Simulation summary

We ran r²SCAN+rVV10 on monolayer In2S3 in the α-In2Se3 structure (at -2% biaxial strain, uniform polarization reversal at fixed lattice, starting with the fourfold metal below and sixfold above, s is the path length over all atoms) (remark: not checked against measurements) and found that its height of the middle anion above the metals' mean at s = 0.38 Å is 0.35 Å, its height of the middle anion above the metals' mean at s = 0.83 Å is 0.31 Å, its height of the middle anion above the metals' mean at s = 1.24 Å is 0.24 Å, its height of the middle anion above the metals' mean at s = 1.63 Å is 0.16 Å, its height of the middle anion above the metals' mean at s = 1.99 Å is 0.08 Å and its height of the middle anion above the metals' mean at s = 2.39 Å is 0.00 Å.